Formula  Space group  Method  Remark  Energy of mixing ΔE_mix (reference states: Ni₆CuIn₅ and Ni₆CuAu₅, both in space group Pmm2) [meV per atom]
orthorhombic Ni₆CuIn₃Au₂  #25  r2SCAN meta-GGA  doubtful: it includes the strain energy of another functional's geometry  4.985